According to r2SCAN, Ti$_3$TaC$_2$As$_2$ (space group P3m1, #156) has a cell volume per atom of 13.5 Å3/atom. At the r2SCAN+U level, Rb$_2$Pu$_3$TiO$_{12}$ (space group R-3, #148) shows a computed lowest direct bandgap of 1.34 eV and a computed band-gap energy (incl. SOC) of 1.16 eV.